{"formula": "clean Si(001)-2×1 with the top atomic layer made of P", "case": "neutral Sb atom on Si's site, 2.36 nm² supercell", "xc": "r2SCAN+rVV10", "remark": "a carrier lies partly on the slab's underside", "Hirshfeld charge of the Sb atom (in the second atomic layer) [e]": 0.17, "Hirshfeld charge of the Sb atom (in the third atomic layer (between the dimer rows)) [e]": 0.14, "Hirshfeld charge of the Sb atom (in the fourth atomic layer (under a dimer row)) [e]": 0.13}
{"formula": "isolated (0001)-oriented La₂O₃ film with 8 cation layers, taken from the hexagonal P-3m1 structure", "case": "indices in the a, b, c = 3.9, 3.9, 6.1 Å setting, adsorbate-free", "xc": "HSE06 on r2SCAN+rVV10 geometries", "remark": "not checked against measurements; the k-mesh can miss a band edge", "average bulk-based EA of the two surfaces [eV]": 0.91}